Simulation summary

Formula	Space group	Theory	Energy of mixing from TiPd3 and TiNi3 in the Pm-3m structure [meV/atom]
Ti₂Ni₅Pd	I4/mmm, No. 139	PBEsol	31.61
TiNi₂Pd	P4/mmm, No. 123	PBEsol	30.41